Simulation summary

When HfO2: monoclinic HfO2 with 1 F, 1 La and 1 O added, and 1 Hf removed, in charge state −2, structure 5ab147 is calculated with PBEsol, the energy from the start is 0.89 eV.
We ran PBEsol on Ru: the Ru(0001) surface with 1 O, 2 Ru and 1 H added, structure 200b1f and found that its energy from the start is -0.89 eV.
When Si: the Si(001) surface with 3 Ge added, structure f3ae3c is calculated with PBEsol, the energy from the start is 0.04 eV.
When Al2O3: α-Al2O3 with 4 N added and 2 O removed, in charge state −2, structure a47340 is calculated with PBEsol, the energy from the start is -2.43 eV.
We ran PBEsol on ZrO2: monoclinic ZrO2 with 1 N and 3 H added, and 2 O removed, in charge state +2, structure af73f7 and found that its energy from the start is -4.35 eV.
When C: diamond with 1 C and 3 H added, in charge state +1, structure 586969 is calculated with PBEsol, the energy from the start is -0.02 eV.
When GaAs: the GaAs(110) surface with 1 O, 1 S and 2 H added, structure 5e930b is calculated with PBEsol, the energy from the start is -0.08 eV.
When Ge: germanium with 2 C and 1 P added, and 4 Ge removed, in charge state +1, structure 159cc1 is calculated with PBEsol, the energy from the start is 0.02 eV.
When CdTe: CdTe with 1 As and 3 Se added, and 3 Te removed, in charge state +1, structure a2e60e is calculated with PBEsol, the energy from the start is 0.22 eV.
When MoS2: monolayer MoS2 with 2 Ni and 1 Re added, and 1 Mo and 1 S removed, structure 61b495 is calculated with r2SCAN, the energy from the start is -0.04 eV.
We ran PBEsol on MgO: MgO with 4 H added and 1 Mg removed, in charge state +2, structure ef81d2 and found that its energy from the start is 0.03 eV.
We ran PBEsol on SiO2: α-quartz with 1 O and 3 H added, and 1 Si removed, structure e75e5a and found that its energy from the start is 1.51 eV.
When SiC: 4H-SiC with 1 C, 1 O and 1 P added, in charge state −1, structure f4385c is calculated with PBEsol, the energy from the start is 1.91 eV.
When InP: InP with 2 N added, and 2 In and 1 P removed, structure c5a372 is calculated with PBEsol, the energy from the start is -1.79 eV.
We ran r2SCAN on GaN: GaN with 1 F, 1 N and 1 Si added, and 1 Ga removed, structure c17626 and found that its energy from the start is -1.22 eV.
We ran PBEsol on MoTe2 monolayer with 1 Mo removed and 1 N, 1 O and 1 H added (configuration 897146) and found that its energy from the start is 0.03 eV.